{"compound": "N on As's site with added H near the interface of Al2O3 on As-terminated In0.5Ga0.5As(001)", "system": "interface 1 (Al2O3 on the upper As-terminated In0.5Ga0.5As(001) face), 3.8 Å into the In0.5Ga0.5As", "method": "r2SCAN", "remark": "one site in one model; this method missed its lab check", "N–H bond length in charge state +1 [angstrom]": 1.025, "harmonic N-H stretch wavenumber, charge state +1 [1/cm]": 3376, "anharmonic nitrogen-hydrogen stretching wavenumber, charge +1 [1/cm]": 3216, "harmonic N–deuterium stretch wavenumber, q = +1 [1/cm]": 2466, "anharmonically corrected N-D stretch wavenumber for charge state +1 [1/cm]": 2381}